{"compound": "triclinic SbAsClF7", "space_group": "P-1, #2", "method": "r2SCAN+D4", "enthalpy of formation [eV atom⁻¹]": -2.18}
{"compound": "PaOF3", "space_group": "C2/c", "method": "r2SCAN meta-GGA", "magnetic moment [μ_B/atom]": 0.00}
{"compound": "tetragonal Rh3AgZn4", "space_group": "P4/mmm, #123", "method": "r2SCAN meta-GGA", "enthalpy of formation [eV atom⁻¹]": -0.40}
{"compound": "hexagonal chromium(I) hydride", "method": "DFT (PBE)", "magnetic moment [μ_B/atom]": 0.00}
{"compound": "LiZrPtZn", "space_group": "F-43m", "method": "DFT (PBEsol)", "volume per atom [Å³/atom]": 15.5}
{"compound": "tetragonal Cs5Co3O8", "space_group": "I-4, #82", "method": "r2SCAN+U", "mass per unit volume [g/cm^3]": 4.75}
{"compound": "orthorhombic BaPt3Zn5", "space_group": "Cmcm, #63", "method": "r2SCAN+rVV10", "mass per unit volume [g/cm^3]": 10.38, "energy relative to competing phases [meV atom⁻¹]": 32, "atomisation energy per atom [eV atom⁻¹]": 3.79, "electronic density of states at the Fermi level N(E_F) [per eV per atom]": 0.37}
{"compound": "rhombohedral MnRuF6", "space_group": "R-3, #148", "method": "r2SCAN+U", "mass per unit volume [g/cm^3]": 4.23, "energy relative to competing phases [meV atom⁻¹]": -60}